First-principles data

compound; case; theory; remark; result
film of tetragonal CuAlSe2(110) on cubic AlAs(110); -; HSE06; -; valence band offset Ev(CuAlSe2) − Ev(AlAs) -0.21 eV
interface of GaP with AlPSb (Sb fraction 0.125), (001) orientation, at the in-plane lattice constant of AlAs0.0625P0.9375; -; HSE06+SOC; -; "conduction band offset Ec(AlP0.875Sb0.125) − Ec(GaP) -0.537 eV; valence band offset Ev(GaP) − Ev(AlP0.875Sb0.125) 0.032 eV; calculated band gap of GaP 2.112 eV; calculated band gap of AlP0.875Sb0.125 1.607 eV"
crystalline Ni3Al on amorphous HfO2 with 7 O/nm² between them; -; r²SCAN with HSE06 band edges; "a learned potential made the glass; doubtful"; Schottky barrier Φp 2.95 eV
film of cubic CuCl(100) on cubic ZnS(100), coincidence cell 2; -; r²SCAN+rVV10; this method missed its lab check; "valence band offset Ev(CuCl) − Ev(ZnS) 1.49 eV; conduction band offset Ec(CuCl) − Ec(ZnS) -0.33 eV"
TaSi2(11−21)/Ru(0001) interface; -; r²SCAN+rVV10; this method failed its lab check; "reversible work per unit area to separate the interface into two free surfaces 5.23 J/m²; work of adhesion (limited to the metal's work of cohesion) 5.23 J/m²; equilibrium wetting angle θeq 52 °"
rock-salt LiI(100)/cubic SiGe(110) interface; -; r²SCAN+rVV10; -; "work per unit area to separate the interface into two free surfaces 0.32 J/m²; shortest film–substrate distance 2.64 Å; interface dipole barrier -1.06 eV"
CaFe2O4-type SrY2O4(001) contacted by tetragonal MoSi2(001); -; r²SCAN+rVV10 with HSE06 band edges; this method failed a lab check: a barrier's change between two metals on one substrate; "Schottky barrier Φn 1.74 eV; Schottky barrier Φp 3.56 eV"
rhombohedral Ti2O3(11-20)/trigonal Te(10-10) interface; -; r²SCAN+rVV10; this method failed a lab check: work of separation; work per unit area to separate the interface into two free surfaces 0.65 J/m²
crystalline Rh on amorphous HfO2 with 7 O/nm² between them; -; r2SCAN; "a learned potential made the glass; this method failed its lab check"; effective metal work function 5.847 eV
bcc K(100)/orthorhombic RuP2(101) interface; -; r²SCAN+rVV10; this method failed a lab check: work of separation; work per unit area to separate the interface into two free surfaces 1.28 J/m²
IrGa in contact with α-Ga2O3(0001); -; r²SCAN with HSE06 band edges; this method failed its lab check; "Schottky barrier Φn 1.50 eV; Schottky barrier Φp 3.12 eV"
film of orthorhombic SiS2(110) on rhombohedral BaTiO3(11-20); -; r²SCAN+rVV10 with HSE06 band edges; -; "valence band offset Ev(SiS2) − Ev(BaTiO3) -0.28 eV; conduction band offset Ec(SiS2) − Ec(BaTiO3) -0.07 eV"
In_Al or In_Ga at the Al0.25Ga0.75As/GaAs(001) interface; 2D concentration of 1.56×10¹⁴ atoms per cm²; HSE06; -; "dopant energy at the interface relative to that in bulk GaAs -0.03 eV; dopant energy at the interface relative to that in bulk Al0.25Ga0.75As 0.00 eV; impurity transfer energy from bulk GaAs to bulk Al0.25Ga0.75As -0.03 eV; band offset shift (Al0.25Ga0.75As − GaAs) 0.00 eV"
YAlO3(100)/Cd(0001) interface; -; r²SCAN+rVV10; -; interlayer distance at the interface 2.57 Å
Fd-3m Si(110) on F-43m AlP(110); -; r²SCAN+rVV10 with HSE06 band edges; this method missed its lab check; conduction band offset Ec(Si) − Ec(AlP) -0.02 eV
TiNi in contact with Si(100); -; r²SCAN with HSE06 band edges; this method failed its lab check; "Schottky barrier Φn 0.31 eV; Schottky barrier Φp 0.81 eV"
trigonal GeO2(10-10)/bcc W(110) interface; -; r²SCAN+rVV10; this method missed its lab check; out-of-plane static dielectric constant of the film 6.42
monolayer SnO on Ir(100); -; r²SCAN+rVV10 with HSE06 band edges; this method failed a lab check: a barrier's change between two contacts, against spectra; "Schottky barrier Φn 2.337 eV; Schottky barrier Φp 1.652 eV"
Zr2Pd in contact with ZnO(0001); -; r2SCAN; -; specific interfacial energy -4.09 J/m²
interface of InAlN (In fraction 0.0625) with InGaN (In fraction 0.1875), (0001) orientation, at the in-plane lattice constant of GaN; -; HSE06+SOC; -; "conduction band offset Ec(In0.1875Ga0.8125N) − Ec(In0.0625Al0.9375N) -1.520 eV; calculated band gap of In0.0625Al0.9375N 4.718 eV; calculated band gap of In0.1875Ga0.8125N 2.385 eV"
hexagonal CaAgP(10-10) contacted by fcc Rh(111); -; r²SCAN+rVV10 with HSE06 band edges; this method failed a lab check: a barrier's change between two metals on one substrate; "Schottky barrier Φn -0.08 eV; Schottky barrier Φp 0.22 eV"
ZrCr2 in contact with Ge(111); -; r²SCAN with HSE06 band edges; this method failed its lab check; "Schottky barrier Φn 0.42 eV; Schottky barrier Φp 0.23 eV"
I4/mcm Co2B(110) on P63/m PrBr3(11-20); -; r²SCAN+rVV10 with HSE06 band edges; "this method failed a lab check: a barrier's change between two metals on one substrate; 4f levels left out"; "Schottky barrier Φn 0.89 eV; Schottky barrier Φp 3.42 eV"
AlSb/In0.625Al0.375As0.75Sb0.25 on AlSb(001); -; HSE06+SOC; -; "conduction band offset Ec(In0.625Al0.375As0.75Sb0.25) − Ec(AlSb) -0.964 eV; valence band offset Ev(AlSb) − Ev(In0.625Al0.375As0.75Sb0.25) 0.004 eV; calculated band gap of AlSb 1.543 eV; calculated band gap of In0.625Al0.375As0.75Sb0.25 0.584 eV"
YH2 on InGaAs2(110); -; r²SCAN with HSE06 band edges; this method failed its lab check; "Schottky barrier Φn -0.12 eV; Schottky barrier Φp 0.64 eV"
monoclinic La2Si2O7(001) contacted by orthorhombic Ni2Ge(101); -; r²SCAN+rVV10 with HSE06 band edges; this method failed a lab check: a barrier's change between two metals on one substrate; "Schottky barrier Φn 3.03 eV; Schottky barrier Φp 3.92 eV"
chalcopyrite CuAlTe2(001)/tetragonal InGaSb2(100) [zincblende (110)] interface; -; r²SCAN+rVV10; -; "work per unit area to separate the interface into two free surfaces 0.52 J/m²; shortest film–substrate distance 2.59 Å; interface dipole barrier 0.65 eV"
polar orthorhombic hafnia-structured HfO2(210)/Pb(001) interface; -; r²SCAN+rVV10; this method failed a lab check: a work of adhesion's change between two substrates; "reversible work per unit area to separate the interface into two free surfaces 0.66 J/m²; work of adhesion (limited to the metal's work of cohesion) 0.66 J/m²; equilibrium wetting angle θeq 66 °"
film of rhombohedral GeTe(11-20) on tetragonal HgI2(001); -; r²SCAN+rVV10 with HSE06 band edges; -; "valence band offset Ev(GeTe) − Ev(HgI2) 1.55 eV; conduction band offset Ec(GeTe) − Ec(HgI2) 0.48 eV"
interface of Ba0.5Pb0.5ZrO3 with Ba0.5Sr0.5Hf0.75Sn0.25O3, (001) orientation, at the in-plane lattice constant of Ba0.5Sr0.5Hf0.75Sn0.25O3; -; a dielectric-dependent hybrid+SOC; -; "valence band offset Ev(Ba0.5Pb0.5ZrO3) − Ev(Ba0.5Sr0.5Hf0.75Sn0.25O3) 1.004 eV; calculated band gap of Ba0.5Pb0.5ZrO3 4.258 eV; calculated band gap of Ba0.5Sr0.5Hf0.75Sn0.25O3 6.441 eV"
polar orthorhombic hafnia-structured ZrO2(110)/Cu3Au(111) interface; -; r²SCAN+rVV10 with HSE06 band edges; -; Schottky barrier Φn 2.47 eV
hexagonal LiPd(10-10)/orthorhombic ZrTe5(010) interface; -; r²SCAN+rVV10; -; "work per unit area to separate the interface into two free surfaces 1.29 J/m²; shortest film–substrate distance 2.57 Å; ΔΦ (LiPd relative to ZrTe5) 0.09 eV"